First-principles data

- wurtzite Al0.67Sc0.33N containing 8.33 at.% yttrium relative to total cations, (0001) film at -1% biaxial strain, one quasi-random Al28Sc16Y4N48 cell, single domain: DFT (PBEsol) (remark: not checked against measurements) stiffness matrix element C11 269 GPa, stiffness matrix element C12 150 GPa, stiffness matrix element C13 131 GPa, stiffness matrix element C33 193 GPa, stiffness matrix element C44 84 GPa
- polar orthorhombic Hf0.5Zr0.5O2 with both Ge substitution (6.25% of cation sites) and uncompensated O-site vacancies (3.12% of O sites), stress-free, one quasi-random Hf15Zr15Ge2O62 cell, single domain, axis 1 the long one and 3 along the polarization as counted from fluorite: DFT-LDA (remark: not checked against measurements) stiffness matrix element C11 322 GPa, stiffness matrix element C22 331 GPa, stiffness matrix element C33 307 GPa, stiffness matrix element C23 90 GPa, stiffness matrix element C13 72 GPa, stiffness matrix element C12 109 GPa
- polar orthorhombic (Pca21) ZrO2 with Cd on 9.38% of the cation sites and compensating vacancies on 4.69% of the O sites, stress-free, one quasi-random Zr29Cd3O61 cell, single domain, axis 1 the long one and 3 along the polarization as counted from fluorite: HSE06 hybrid DFT (remark: not checked against measurements; the polar phase is strongly distorted) stiffness matrix element C11 273 GPa, stiffness matrix element C22 370 GPa, stiffness matrix element C33 363 GPa, stiffness matrix element C23 131 GPa, stiffness matrix element C13 86 GPa, stiffness matrix element C12 117 GPa
- polar orthorhombic (Pca21) Hf0.5Zr0.5O2 with Gd on 6.25% of the cation sites and Ta on 6.25% of the cation sites, stress-free, one quasi-random Hf14Zr14Gd2Ta2O64 cell, single domain, axis 1 the long one and 3 along the polarization as counted from fluorite: DFT (PBEsol) (remark: not checked against measurements) stiffness matrix element C11 363 GPa, stiffness matrix element C22 379 GPa, stiffness matrix element C33 365 GPa, stiffness matrix element C23 127 GPa, stiffness matrix element C13 114 GPa, stiffness matrix element C12 146 GPa
- ZrO2 in the polar orthorhombic Pca2_1 structure with La replacing 6.25% and Ga replacing 6.25% of the cations, charge-balanced by vacancies on 3.12% of the O sites, stress-free, one quasi-random Zr28La2Ga2O62 cell, single domain, axis 1 the long one and 3 along the polarization as counted from fluorite: HSE06 hybrid DFT (remark: not checked against measurements; the polar phase is strongly distorted) stiffness matrix element C11 256 GPa, stiffness matrix element C22 361 GPa, stiffness matrix element C33 362 GPa, stiffness matrix element C23 126 GPa, stiffness matrix element C13 80 GPa, stiffness matrix element C12 105 GPa
- wurtzite GaN with Sc on 50% of the cation sites, with the dopants confined to every second basal plane, stress-free, Ga24Sc24N48 cell, single domain: DFT (PBEsol) (remark: not checked against measurements) stiffness matrix element C11 259 GPa, stiffness matrix element C12 120 GPa, stiffness matrix element C13 119 GPa, stiffness matrix element C33 193 GPa, stiffness matrix element C44 54 GPa
- Mg-Hf co-doped wurtzite Al0.67Sc0.33N with 4.17% Mg and 4.17% Hf on the cation sites, stress-free, one quasi-random Al28Sc16Hf2Mg2N48 cell, single domain: HSE06 hybrid DFT (remark: not checked against measurements) stiffness matrix element C11 300 GPa, stiffness matrix element C12 148 GPa, stiffness matrix element C13 134 GPa, stiffness matrix element C33 186 GPa, stiffness matrix element C44 102 GPa
- polar orthorhombic (Pca21) Hf0.5Zr0.5O2 with Ge on 3.12% of the cation sites and uncompensated vacancies on 1.56% of the O sites, stress-free, one quasi-random Zr16Hf15GeO63 cell, single domain, axis 1 the long one and 3 along the polarization as counted from fluorite: HSE06 hybrid DFT (remark: not checked against measurements) stiffness matrix element C11 347 GPa, stiffness matrix element C22 384 GPa, stiffness matrix element C33 376 GPa, stiffness matrix element C23 120 GPa, stiffness matrix element C13 94 GPa, stiffness matrix element C12 128 GPa
- wurtzite AlN with Sc on 27.1% of the cation sites, (0001) film at -1% biaxial strain, one quasi-random Al35Sc13N48 cell, single domain: r²SCAN+rVV10 (remark: not checked against measurements) stiffness matrix element C11 338 GPa, stiffness matrix element C12 157 GPa, stiffness matrix element C13 133 GPa, stiffness matrix element C33 269 GPa, stiffness matrix element C44 97 GPa
- Sc-doped wurtzite GaN with Sc on 41.7% of cation sites, confined to alternate (0001) planes, stress-free, Ga28Sc20N48 cell, single domain: DFT-LDA (remark: not checked against measurements) stiffness matrix element C11 281 GPa, stiffness matrix element C12 132 GPa, stiffness matrix element C13 127 GPa, stiffness matrix element C33 231 GPa, stiffness matrix element C44 59 GPa
- polar Pca2₁ HfO2 with cation-site Gd and anion-site F fractions of 3.12% and 1.56% respectively, stress-free, one quasi-random Hf31GdO63F cell, single domain, axis 1 the long one and 3 along the polarization as counted from fluorite: HSE06 hybrid DFT (remark: not checked against measurements) stiffness matrix element C11 371 GPa, stiffness matrix element C22 416 GPa, stiffness matrix element C33 407 GPa, stiffness matrix element C23 133 GPa, stiffness matrix element C13 105 GPa, stiffness matrix element C12 142 GPa
- N-substituted o-HfO2 (Pca2₁, polar) with N on 3.12% of anion sites and compensating vacancies on 1.56% of O sites, (111) film at +2% biaxial strain, Hf32O61N2 cell, single domain, axis 1 the long one and 3 along the polarization as counted from fluorite: DFT (PBEsol) (remark: not checked against measurements) stiffness matrix element C11 315 GPa, stiffness matrix element C22 371 GPa, stiffness matrix element C33 379 GPa, stiffness matrix element C23 117 GPa, stiffness matrix element C13 87 GPa, stiffness matrix element C12 113 GPa
- Zn-Ti co-doped wurtzite GaN with 16.7% Zn and 16.7% Ti on the cation sites, stress-free, one quasi-random Ga32Zn8Ti8N48 cell, single domain: r2SCAN meta-GGA (remark: not checked against measurements) stiffness matrix element C11 312 GPa, stiffness matrix element C12 134 GPa, stiffness matrix element C13 110 GPa, stiffness matrix element C33 318 GPa, stiffness matrix element C44 80 GPa
- Li-P co-doped wurtzite GaN with 12.5% Li and 12.5% P on the cation sites, stress-free, one quasi-random Ga36Li6P6N48 cell, single domain: DFT-LDA (remark: not checked against measurements) stiffness matrix element C11 290 GPa, stiffness matrix element C12 110 GPa, stiffness matrix element C13 83 GPa, stiffness matrix element C33 306 GPa, stiffness matrix element C44 80 GPa
- wurtzite ZnO containing 66.7 at.% magnesium relative to total cations, (0001) film at +2% biaxial strain, one quasi-random Mg32Zn16O48 cell, single domain: r²SCAN+rVV10 (remark: not checked against measurements) stiffness matrix element C11 199 GPa, stiffness matrix element C12 111 GPa, stiffness matrix element C13 108 GPa, stiffness matrix element C33 95 GPa, stiffness matrix element C44 61 GPa
- polar orthorhombic (Pca21) Hf0.5Zr0.5O2 with Gd on 3.12% of the cation sites and Ta on 3.12% of the cation sites, stress-free, one quasi-random Hf15Zr15GdTaO64 cell, single domain, axis 1 the long one and 3 along the polarization as counted from fluorite: DFT (PBEsol) (remark: not checked against measurements) stiffness matrix element C11 368 GPa, stiffness matrix element C22 383 GPa, stiffness matrix element C33 368 GPa, stiffness matrix element C23 127 GPa, stiffness matrix element C13 113 GPa, stiffness matrix element C12 147 GPa